When the junction between GaAs and AlGaAs (Al content 31.25%) on a (001) AlAs substrate is calculated with HSE06 with spin–orbit coupling, the electron barrier from the first layer into the second is 0.232 eV, the hole barrier from the first layer into the second is 0.188 eV, the calculated first layer's gap is 1.27 eV and the calculated second layer's gap is 1.69 eV.
When the junction between In$_{0.4375}$Al$_{0.3125}$Ga$_{0.25}$P and GaAs on a (001) GaAs substrate is calculated with HSE06 with spin–orbit coupling, the electron barrier from the first layer into the second is -0.191 eV, the hole barrier from the first layer into the second is -0.651 eV, the calculated first layer's gap is 2.15 eV and the calculated second layer's gap is 1.30 eV.
When GaAs/Al0.5Ga0.5As0.3125P0.6875 on GaAs(001) is calculated with HSE06 with spin–orbit coupling, the electron barrier from the first layer into the second is 0.0367 eV, the hole barrier from the first layer into the second is 0.484 eV, the calculated first layer's gap is 1.30 eV and the calculated second layer's gap is 1.83 eV.
We ran HSE06 with spin–orbit coupling on GaSb/InAs0.9375Sb0.0625 on InAs(110) and found that its electron barrier from the first layer into the second is -0.929 eV, its hole barrier from the first layer into the second is 0.530 eV, its calculated first layer's gap is 0.619 eV and its calculated second layer's gap is 0.221 eV.
When K0.5Na0.5TaO3/Ba0.5Sr0.5TiO3 on K0.5Na0.5TaO3(001) is calculated with a dielectric-dependent hybrid with spin–orbit coupling (remark: this method failed a lab check: barrier for electrons), the electron barrier from the first layer into the second is -0.193 eV.
When the junction between InGaSb (In content 25%) and In$_{0.4375}$Al$_{0.5625}$As$_{0.125}$Sb$_{0.875}$ on a (001) In$_{0.125}$Al$_{0.875}$Sb substrate is calculated with HSE06 with spin–orbit coupling, the electron barrier from the first layer into the second is 0.483 eV, the hole barrier from the first layer into the second is 0.268 eV, the calculated first layer's gap is 0.323 eV and the calculated second layer's gap is 1.07 eV.
When the junction between AlGaN (Al content 18.75%) and In$_{0.25}$Al$_{0.3125}$Ga$_{0.4375}$N on a (0001) Al$_{0.1875}$Ga$_{0.8125}$N substrate is calculated with HSE06 with spin–orbit coupling, the electron barrier from the first layer into the second is -0.555 eV, the calculated first layer's gap is 3.60 eV and the calculated second layer's gap is 2.90 eV.
When β-In0.25Ga1.75O3/β-Al0.5In0.5GaO3 on β-In0.25Ga1.75O3(001) is calculated with a dielectric-dependent hybrid with spin–orbit coupling, the electron barrier from the first layer into the second is 0.160 eV, the calculated first layer's gap is 4.74 eV and the calculated second layer's gap is 4.72 eV.
We ran HSE06 with spin–orbit coupling on the junction between GaAsSb (Sb content 25%) and Al$_{0.25}$Ga$_{0.75}$As$_{0.9375}$Sb$_{0.0625}$ on a (001) AlAs$_{0.875}$Sb$_{0.125}$ substrate and found that its electron barrier from the first layer into the second is 0.152 eV, its hole barrier from the first layer into the second is 0.329 eV, its calculated first layer's gap is 0.887 eV and its calculated second layer's gap is 1.37 eV.
When Ge/Si0.53125Ge0.46875 on Si0.3125Ge0.6875(001) is calculated with HSE06 with spin–orbit coupling, the electron barrier from the first layer into the second is -0.310 eV, the hole barrier from the first layer into the second is 0.461 eV, the calculated first layer's gap is 0.699 eV and the calculated second layer's gap is 0.850 eV.
We ran HSE06 with spin–orbit coupling on the junction between Al$_{0.125}$Ga$_{0.875}$As$_{0.375}$Sb$_{0.625}$ and In$_{0.5}$Al$_{0.4375}$Ga$_{0.0625}$As on a (001) GaAs$_{0.375}$Sb$_{0.625}$ substrate and found that its electron barrier from the first layer into the second is -0.187 eV, its hole barrier from the first layer into the second is 0.656 eV, its calculated first layer's gap is 0.741 eV and its calculated second layer's gap is 1.21 eV.
We ran HSE06 with spin–orbit coupling on In0.125Ga0.875P/GaAs0.125P0.875 on GaP(001) and found that its electron barrier from the first layer into the second is 0.0243 eV, its hole barrier from the first layer into the second is -0.0356 eV, its calculated first layer's gap is 2.11 eV and its calculated second layer's gap is 2.09 eV.
When the junction between CdSe and MgSTe (Te content 68.75%) on a (001) ZnTe substrate is calculated with HSE06 with spin–orbit coupling, the electron barrier from the first layer into the second is 1.53 eV, the hole barrier from the first layer into the second is -0.221 eV, the calculated first layer's gap is 1.38 eV and the calculated second layer's gap is 2.69 eV.
When Hg0.625Mg0.375Te/CdTe on Hg0.625Mg0.375Te(001) is calculated with HSE06 with spin–orbit coupling, the electron barrier from the first layer into the second is 0.399 eV, the hole barrier from the first layer into the second is 0.0825 eV, the calculated first layer's gap is 0.784 eV and the calculated second layer's gap is 1.26 eV.
We ran HSE06 with spin–orbit coupling on CdS0.125Se0.875/Zn0.9375Cd0.0625Te on ZnTe(001) and found that its electron barrier from the first layer into the second is 1.31 eV, its hole barrier from the first layer into the second is -0.837 eV, its calculated first layer's gap is 1.44 eV and its calculated second layer's gap is 1.91 eV.
We ran HSE06 with spin–orbit coupling on AlAs0.875P0.125/GaAs on AlAs(001) and found that its electron barrier from the first layer into the second is -0.0437 eV, its hole barrier from the first layer into the second is -0.636 eV, its calculated first layer's gap is 1.95 eV and its calculated second layer's gap is 1.27 eV.
We ran HSE06 with spin–orbit coupling on In0.25Ga0.75Sb/AlP0.0625Sb0.9375 on In0.25Ga0.75Sb(001) and found that its electron barrier from the first layer into the second is 0.554 eV, its hole barrier from the first layer into the second is 0.447 eV, its calculated first layer's gap is 0.320 eV and its calculated second layer's gap is 1.32 eV.
When the junction between SiGe (Ge content 3.125%) and SiGe (Ge content 62.5%) on a (001) Si$_{0.5}$Ge$_{0.5}$ substrate is calculated with HSE06 with spin–orbit coupling, the electron barrier from the first layer into the second is 0.519 eV, the hole barrier from the first layer into the second is -0.385 eV, the calculated first layer's gap is 0.801 eV and the calculated second layer's gap is 0.936 eV.
We ran HSE06 with spin–orbit coupling on In0.5Al0.1875Ga0.3125As/InP on InP(001) and found that its electron barrier from the first layer into the second is 0.111 eV, its hole barrier from the first layer into the second is 0.343 eV, its calculated first layer's gap is 0.931 eV and its calculated second layer's gap is 1.38 eV.
We ran HSE06 with spin–orbit coupling on the junction between GaAsP (P content 87.5%) and In$_{0.3125}$Al$_{0.5625}$Ga$_{0.125}$P on a (110) GaAs substrate and found that its electron barrier from the first layer into the second is -0.0185 eV, its hole barrier from the first layer into the second is 0.468 eV, its calculated first layer's gap is 1.72 eV and its calculated second layer's gap is 2.17 eV.
When PbZrO3/BaZrO3 on PbZrO3(001) is calculated with a dielectric-dependent hybrid with spin–orbit coupling (remark: this method failed a lab check: barrier for electrons), the electron barrier from the first layer into the second is 0.748 eV.
When the junction between Ge and Si on a (110) Ge substrate is calculated with HSE06 with spin–orbit coupling, the electron barrier from the first layer into the second is -0.447 eV, the hole barrier from the first layer into the second is 0.576 eV, the calculated first layer's gap is 0.716 eV and the calculated second layer's gap is 0.845 eV. As measured, the interface of Si with Ge has a conduction band offset of 0.15 eV (in size, n-N heterojunction, current-voltage) and a valence band offset of 0.228 eV (in size, 298 K, n-Ge on p-Si heterojunction, capacitance-voltage).
When InAs0.375P0.0625Sb0.5625/In0.1875Ga0.8125Sb on In0.375Ga0.625Sb(001) is calculated with HSE06 with spin–orbit coupling, the electron barrier from the first layer into the second is 0.350 eV, the hole barrier from the first layer into the second is -0.209 eV, the calculated first layer's gap is 0.0679 eV and the calculated second layer's gap is 0.209 eV.
We ran a dielectric-dependent hybrid with spin–orbit coupling on the junction between β-(Al0.375Ga0.625)2O3 and β-Ga2O3 on a (001) β-(Al0.375Ga0.625)2O3 substrate and found that its electron barrier from the first layer into the second is -0.687 eV, its calculated first layer's gap is 5.94 eV and its calculated second layer's gap is 5.21 eV.
We ran HSE06 with spin–orbit coupling on the junction between InAlAs (In content 25%) and InGaAs (In content 50%) on a (001) InP substrate and found that its electron barrier from the first layer into the second is -0.780 eV, its hole barrier from the first layer into the second is -0.321 eV, its calculated first layer's gap is 1.75 eV and its calculated second layer's gap is 0.652 eV.
We ran HSE06 with spin–orbit coupling on the junction between AlAsP (P content 12.5%) and Al$_{0.875}$Ga$_{0.125}$P$_{0.625}$Sb$_{0.375}$ on a (001) GaAs substrate and found that its electron barrier from the first layer into the second is -0.000518 eV, its hole barrier from the first layer into the second is -0.628 eV, its calculated first layer's gap is 1.97 eV and its calculated second layer's gap is 1.35 eV.
When the junction between SiGe (Ge content 62.5%) and Si on a (110) Ge substrate is calculated with HSE06 with spin–orbit coupling, the electron barrier from the first layer into the second is -0.391 eV, the hole barrier from the first layer into the second is 0.333 eV, the calculated first layer's gap is 0.903 eV and the calculated second layer's gap is 0.845 eV.
When the junction between Hg$_{0.6875}$Cd$_{0.3125}$S$_{0.75}$Se$_{0.25}$ and Hg$_{0.625}$Zn$_{0.25}$Mg$_{0.125}$Se on a (001) CdS$_{0.875}$Se$_{0.125}$ substrate is calculated with HSE06 with spin–orbit coupling, the electron barrier from the first layer into the second is 0.210 eV, the hole barrier from the first layer into the second is -0.230 eV, the calculated first layer's gap is 0.646 eV and the calculated second layer's gap is 0.627 eV.
When Zn0.6875Cd0.3125Se/Zn0.5Mg0.5S on GaAs(001) is calculated with HSE06 with spin–orbit coupling, the electron barrier from the first layer into the second is 0.701 eV, the hole barrier from the first layer into the second is 1.11 eV, the calculated first layer's gap is 1.89 eV and the calculated second layer's gap is 3.70 eV.
When the junction between Hg$_{0.1875}$Cd$_{0.0625}$Mg$_{0.75}$S$_{0.875}$Se$_{0.125}$ and ZnSSe (Se content 62.5%) on a (001) ZnS$_{0.125}$Se$_{0.875}$ substrate is calculated with HSE06 with spin–orbit coupling, the electron barrier from the first layer into the second is 0.382 eV, the hole barrier from the first layer into the second is -0.753 eV, the calculated first layer's gap is 2.92 eV and the calculated second layer's gap is 2.55 eV.
When the junction between GaAsSb (Sb content 62.5%) and InGaAs (In content 25%) on a (110) GaAs$_{0.375}$Sb$_{0.625}$ substrate is calculated with HSE06 with spin–orbit coupling, the electron barrier from the first layer into the second is -0.599 eV, the hole barrier from the first layer into the second is 0.368 eV, the calculated first layer's gap is 0.607 eV and the calculated second layer's gap is 0.377 eV.
We ran HSE06 with spin–orbit coupling on the junction between AlGaP (Al content 62.5%) and GaP on a (001) GaAs$_{0.5}$P$_{0.5}$ substrate and found that its electron barrier from the first layer into the second is 0.244 eV, its hole barrier from the first layer into the second is -0.394 eV, its calculated first layer's gap is 2.06 eV and its calculated second layer's gap is 1.91 eV.